Task: estimate the rev-vdW-DF2 result for CHCHCC adsorbed on Al/Cu-terminated η2-CuAl(001) (axes b < c < a).
Answer: shortest bond from adsorbate C to surface Al 2.00 Å, longest C-C bond length within the adsorbate 1.42 Å and C-H bond length within the adsorbate 1.10 Å

Q: What does rev-vdW-DF2 give for CH3CCHCCH2 on θ-CuAl2(101), Al/Cu termination?
A: The shortest bond from adsorbate C to surface Al is 2.00 Å, the shortest bond from adsorbate C to surface Cu is 2.22 Å and the longest C-C bond length within the adsorbate is 1.51 Å.